PBEsol gives PtRb2F4Cl2 (I4/mmm) a CBM effective mass of 0.82 mₑ.

PBEsol predicts that ZrSnI4Cl2 (P-1) has a CBM effective mass of 0.36 mₑ.

r²SCAN predicts that La2S2HF (P-6m2) has a CBM effective mass of 0.48 mₑ.

GLLB-SC predicts that SrMg2AsP (P3m1) (1 + 1 superlattice) has a CBM effective mass of 0.41 mₑ.

vdW-DF2 gives RbSr2NaCl6 (R3) a CBM effective mass of 0.43 mₑ.

HSE06 gives AuLiSi2 (P-6m2) (remark: doubtful: the gap is so narrow that the bands may be inverted) a CBM effective mass of 0.35 mₑ.

r²SCAN gives ZnHgCdMgTe4 (Pm) a CBM effective mass of 0.10 mₑ.

PBEsol+D3(BJ) gives AlGaIn2Sb3P (P1) (remark: doubtful: the gap is so narrow that the bands may be inverted) a CBM effective mass of 0.02 mₑ.

r²SCAN predicts that Tl2Al2OSe3 (P3m1) has a CBM effective mass of 0.27 mₑ.

r²SCAN predicts that HgZn2O3 (R-3m) has a CBM effective mass of 0.25 mₑ.

LDA predicts that Na3Cs3H4F2 (Amm2) has a CBM effective mass of 1.02 mₑ.

PBEsol gives Rb5InC2O6F2 (Pm) (remark: doubtful) a CBM effective mass of 1.10 mₑ.